When 4H-SiC(000-1), with one H on each top C atom, after adsorbing 2.0 HF per nm² (0.98 nm² cell) is calculated with r²SCAN+rVV10 (remark: a rebuilt layer, which a real surface needn't reach; on the hexagonally stacked one of this polytype's two terraces), the number of back bonds broken in the simulation cell is 2.
When initially bare Mo(211), after adsorbing 8.3 N per nm² (0.97 nm² cell) is calculated with r²SCAN+rVV10 (remark: a rebuilt layer, which a real surface needn't reach; r2SCAN+rVV10's magnetism here may be an artefact), the number of back bonds broken in the simulation cell is 3.
When initially bare Si(111)-(2×2) adatom–rest-atom surface after adsorption of 7.8 HCl per nm² (periodic surface cell, 1.53 nm² in area) is calculated with r²SCAN+rVV10 (remark: a rebuilt layer, which a real surface needn't reach), the number of back bonds broken in the simulation cell is 12.
When bare ZrN(100) following hydrogen adsorption, 14.3 × 10¹⁴ cm⁻² H added (periodic surface cell, 0.84 nm² in area) is calculated with r²SCAN+rVV10 (remark: a rebuilt layer, which a real surface needn't reach), the number of back bonds broken in the simulation cell is 6.
We ran r²SCAN+rVV10 on initially bare NiSi(010), in the setting Pnma, whose b is the shortest axis, after adsorbing 0.9 S per nm² (1.13 nm² cell) (remark: a rebuilt layer, which a real surface needn't reach; the starting surface has a lower form) and found that its number of back bonds broken in the simulation cell is 4.
When initially bare α-Al2O3(1-102), after adsorbing 4.1 HF per nm² (1.22 nm² cell) is calculated with r²SCAN+rVV10, the number of back bonds broken in the simulation cell is 0.
When O adsorbed at 2.4 per nm² on Cl-terminated Ge(111) (one Cl on each top Ge) (periodic surface cell, 1.25 nm² in area) is calculated with r²SCAN+rVV10 (remark: a rebuilt layer, which a real surface needn't reach), the number of back bonds broken in the simulation cell is 3.